Simulation summary

Task: estimate the GGA-PBEsol result for RhTaO4 in I41md.
Answer: volume 11 Å³ per atom

Q: What does GGA-PBEsol give for the (010) surface of Pb3SSe2 in Immm (9.1 Å film)?
A: The ionization potential is 4.4 eV.